Calculated properties

Ag1 Ca1 P1(112̄0) slab (P6̄2m), a half layer of Ag termination above 2 Ag and, on the other side, a half layer of Ag termination above 2 Ca; r²SCAN; mean surface energy: 1.12 J/m²; mean tensile surface stress averaged over directions: 0.8 N/m
MgAl2SiN4 (I-42m), (110) surface, ending in MgSiN2 over N and, on the other side, ending in N over 2 Al; r²SCAN; mean surface energy: 2.37 J/m²; filled surface states above valence top: 0.60 eV; mean tensile surface stress averaged over directions: -0.4 N/m
Bi2 Cu2 O2 S1 Te1(101) slab (P4mm), Bi termination above O and, on the other side, Bi termination above Cu; r²SCAN; mean surface energy: 0.45 J/m²; mean tensile surface stress averaged over directions: 0.4 N/m
cubic Ti₃Sb(110) slab, Sb termination above Ti and, on the other side, Ti termination above Ti and Ti; r²SCAN; mean surface energy: 1.62 J/m²; mean tensile surface stress averaged over directions: 2.1 N/m
Al1 Cu1 S1 Se1(110) slab (I2₁2₁2₁), CuAlS₂ termination above CuAlSe₂ and, on the other side, CuAlSe₂ termination above CuAlS₂; r²SCAN; mean surface energy: 0.54 J/m²; empty surface states below conduction bottom: 0.21 eV; mean tensile surface stress averaged over directions: 0.4 N/m
Al2 B2 Mn3(010) slab (Cmmm), a half layer of Al termination above Mn; r²SCAN; mean surface energy: 1.80 J/m²; mean tensile surface stress averaged over directions: 2.6 N/m
In2SbP (P-4m2), (001) surface, ending in half a plane of In over P and, on the other side, ending in half a plane of In over Sb; r2SCAN+rVV10; mean surface energy: 0.82 J/m²; mean tensile surface stress averaged over directions: 0.2 N/m
Ca1 In2 Pd4 Y1(0001) slab (P6̄m2), Ca termination above Pd and, on the other side, Pd termination above In; r²SCAN; mean surface energy: 0.89 J/m²; mean tensile surface stress averaged over directions: 0.5 N/m
BaAu5 (P6/mmm), (10-10) surface, ending in BaAu over Au and, on the other side, ending in Au over 2 Au; r²SCAN; mean surface energy: 0.76 J/m²; mean tensile surface stress averaged over directions: 1.4 N/m
Fe1 O7 Rh1 Sr3(103) slab (I4mm), O termination above O and, on the other side, FeO termination above Sr; r²SCAN; mean surface energy: 1.33 J/m²; mean tensile surface stress averaged over directions: -0.1 N/m
Au1 Ca1 Ga1(100) slab (Pnma), Ga termination above Au and, on the other side, Ca termination above Ca; r²SCAN; mean surface energy: 1.01 J/m²; mean tensile surface stress averaged over directions: 0.2 N/m
A15 Cr₃Ge(110) slab, Ge termination above Cr and, on the other side, Cr termination above Cr and Cr; r²SCAN; mean surface energy: 1.71 J/m²; mean tensile surface stress averaged over directions: -0.7 N/m
Ga3 Hf1 Ir2 Ni1 Zr2(011) slab (Amm2), a half layer of Ga termination above ZrNiGa, Ga, Ir and Hf and, on the other side, a half layer of Ga termination above Ir and Zr; r²SCAN; mean surface energy: 2.14 J/m²; mean tensile surface stress averaged over directions: 0.9 N/m
Cu2 Hg1 S1 Se3 Si1(111̄) slab (Cm), a half layer of Hg termination above S and, on the other side, a half layer of Hg termination above Se; r²SCAN; mean surface energy: 0.39 J/m²; mean tensile surface stress averaged over directions: -0.4 N/m
C1 Lu3 Sn1(111) slab (Pm3̄m), C termination above Lu₃Sn and, on the other side, Lu₃Sn termination above C; r²SCAN; mean surface energy: 1.75 J/m²; mean tensile surface stress averaged over directions: 0.7 N/m
MoFe₂ Laves phase(0001) slab, Fe termination above Mo and, on the other side, Mo termination above 3 Fe; r²SCAN; mean surface energy: 2.94 J/m²; mean tensile surface stress averaged over directions: 0.1 N/m
Al23 V4(101̄1) slab (P6₃/mmc), V termination above Al and, on the other side, Al termination above Al and 6 Al; r²SCAN; mean surface energy: 1.46 J/m²; mean tensile surface stress averaged over directions: 2.1 N/m
Ba2GaSn3 (Cm), (001) surface, ending in Sn over Ba; r²SCAN; mean surface energy: 0.43 J/m²; mean tensile surface stress averaged over directions: 0.9 N/m
Hg2 Te3 Zn1(101) slab (Cc), Te termination above Hg₂ZnTe; r2SCAN+rVV10; mean surface energy: 0.31 J/m²; mean tensile surface stress averaged over directions: 0.3 N/m
γ′-tetranickel nitride(111) slab, 4 Ni termination above N and, on the other side, N termination above 4 Ni; r²SCAN; mean surface energy: 1.91 J/m²; mean tensile surface stress averaged over directions: 1.6 N/m
iridium triarsenide (IrAs₃) (Im3̄), (110) surface plane, a half layer of As termination above 2 As; r²SCAN; mean surface energy: 1.49 J/m²; mean tensile surface stress averaged over directions: 0.2 N/m
Au2 Ga2 Hf1 Sc1(101̄2) slab (P6̄m2), Au termination above Au and ScHf and, on the other side, Ga termination above Ga and ScHf; r²SCAN; mean surface energy: 1.37 J/m²; mean tensile surface stress averaged over directions: 1.5 N/m
MnIr5 (P2/m), (100) surface, ending in Mn over Ir and, on the other side, ending in Ir over Ir, Ir, Ir and Ir; r²SCAN; mean surface energy: 2.78 J/m²; mean tensile surface stress averaged over directions: 2.7 N/m
Au1 Ni3 Si6(0001) slab (R3̄m), Au termination above Si and, on the other side, Si termination above Ni; r²SCAN; mean surface energy: 1.38 J/m²; mean tensile surface stress averaged over directions: -0.6 N/m
Heusler Ni2TiGa (Fm-3m), (111) surface, ending in Ti over Ni and, on the other side, ending in Ni over Ga; r²SCAN; mean surface energy: 2.17 J/m²; mean tensile surface stress averaged over directions: 2.5 N/m
Ag2 Ge1 Hg1 S1 Te3(111̄) slab (Cm), Te termination above Ge and, on the other side, Ag termination above Te; r2SCAN+rVV10; mean surface energy: 0.39 J/m²; mean tensile surface stress averaged over directions: 0.7 N/m
Cu1 In1 Si1 Te4(001) slab (I4̄), a half layer of Si termination above 2 Te; r2SCAN+rVV10; mean surface energy: 0.55 J/m²; empty surface states below conduction bottom: 0.20 eV; mean tensile surface stress averaged over directions: 0.9 N/m
Ge1 Rh2 Zn1(111) slab (Fm3̄m), Rh termination above Ge and, on the other side, Zn termination above Rh; r²SCAN; mean surface energy: 1.58 J/m²; mean tensile surface stress averaged over directions: 3.0 N/m
Mg2 Th1(111) slab (Fd3̄m), Th termination above Mg and, on the other side, 3 Mg termination above Th; r²SCAN; mean surface energy: 1.06 J/m²; mean tensile surface stress averaged over directions: 1.2 N/m
C4 Ta3 Zr1(001) slab (I4/mmm), Ta₂C₂ termination above ZrTaC₂ and, on the other side, ZrTaC₂ termination above Ta₂C₂; r²SCAN; mean surface energy: 1.68 J/m²; mean tensile surface stress averaged over directions: 4.0 N/m
ordered CuGaSe₀.₅S₁.₅(201̄) slab (C2), S termination above Ga and, on the other side, Cu termination above S; r²SCAN; mean surface energy: 0.54 J/m²; mean tensile surface stress averaged over directions: -0.2 N/m
Bi6 Mg1 Nb3 O18(100) slab (P1), O termination above Bi and, on the other side, O termination above O, Bi and MgO₂; r²SCAN; mean surface energy: 0.86 J/m²; mean tensile surface stress averaged over directions: -0.3 N/m